At the r²SCAN+rVV10//rev-vdW-DF2 level, the reaction Rh(acac)(cod)* → Rh(acac)* + cod* on Rh(111) (acac: acetylacetonate, cod: 1,5-cyclooctadiene) (remark: this method puts whole depositions too far uphill; the slab's lower magnetic state isn't used) shows an energy change of the surface reaction, each species adsorbed on its own of 0.81 eV. According to HSE06 on r²SCAN geometries, an O atom (bonded to 4 In; 2.72 Å from the defect) at an O vacancy holding two H (charge +2; as one H on metal and a hydroxyl; the missing O was bonded to 4 In; nearest metals In at 2.1 Å, In at 2.2 Å, In at 2.3 Å, In at 2.6 Å and In at 3.6 Å) in amorphous indium-gallium oxide (2:1 In:Ga) (remark: such values missed their lab check; a learned potential made the glass) has a ¹⁷O C_Q of -3.27 MHz. According to DFT (r2SCAN), CsCl-type AlPd (remark: not checked against measurements) has a Pd s contribution to the projected density of states at the Fermi level of 5 %, a percentage Pd p character of the projected density of states at the Fermi level of 4 %, a Pd-d fraction of the projected DOS at the Fermi energy of 38 %, an Al s contribution to the projected density of states at the Fermi level of 8 % and a percentage Al p character of the projected density of states at the Fermi level of 45 %. According to PBEsol on HSE06 geometries, Ga on As's site in zinc-blende GaAs (F-43m) (charge -1, spin 1/2, about C3v symmetry, nucleus: Ga with 4 Ga at 2.38 to 2.55 Å, part of the defect and with the most spin) (remark: the isotropic part lacks core polarization) has an isotropic hyperfine parameter a(⁶⁹Ga) of -5.65 MHz and an axial hyperfine coupling constant b of ⁶⁹Ga (with A∥ = a + 2b) of 52.5 MHz. At the r²SCAN+rVV10//rev-vdW-DF2 level, H* on Ir(111) with 7.8 pre-adsorbed O* per nm² (lateral cell area: 1.03 nm²) (remark: the same calculation in rev-vdW-DF2 missed its lab check on clean surfaces) shows a ΔE<sub>form</sub>, H<sub>2</sub>(g) reference of -0.22 eV and a change in adsorption energy relative to the clean surface (positive = weaker binding) of 0.41 eV. At the ωB97M-V//ωB97X-D3(BJ) level, the vapor-phase elimination of atomic H from GaH(NH<sub>3</sub>) to give Ga(NH<sub>3</sub>) (remark: not checked against measurements) shows a bond strength (BDE, 0 K) of 2.85 eV. At the hybrid DFT (HSE06) level, Al on Si's site next to In on Si's site in diamond cubic Si (Fd-3m) (charge -1, spin 1/2, about C3v symmetry, nucleus: Si with 4 Si at 2.34 to 2.36 Å, 6.17 Å from the atom with the most spin, mean of 3 alike) (remark: the isotropic part lacks core polarization) shows a ²⁹Si HFC A<sub>xx</sub> (principal value of smallest magnitude) of -12.4 MHz, a median-magnitude eigenvalue of A(²⁹Si) of -13.1 MHz and a largest-magnitude principal value of the ²⁹Si hyperfine tensor of -22.0 MHz. At the DFT-PBEsol level, F interstitial at the coincidence-site-lattice interface between RuAl(110) and Si-terminated 3C-SiC(111) (Γ = 1/1.64 atoms/nm², 13:20 interface supercell, twisted by 16.1°, SiC lattice strained 0.8% and -1.3%) (remark: not checked against measurements; an idealized interface, with no sites tried inside the SiC) shows a segregation energy for the energetically preferred site, interstitial solute in bulk RuAl as reference (negative = stable segregation) of -2.94 eV.